Calculated properties

Formula  Space group  System  experimental value  Theory  Result
Ta3Si  I-4  -  Ta3Si (P42/n): formation enthalpy = -154 kJ/mol (298 K)  DFT-r2SCAN  E_f -0.46 eV per atom
AlPtTi  Pnma  no spin  -  DFT-r2SCAN  mass per unit volume 9.37 g cm⁻³; cohesion energy 5.61 eV per atom; N(E_F) 0.758 per eV per atom